Computed values

- ordered W0.5Mo0.5S0.5Se1.5 [P3m1]: rev-vdW-DF2 computed widest gap near the Fermi level 0.713 eV, computed gap between filled and empty levels 0.713 eV
- ordered Zr0.5Ti0.5Si [P21/m]: DFT (PBEsol) lowest optical phonon at the zone centre (negative if imaginary) 160.5 cm⁻¹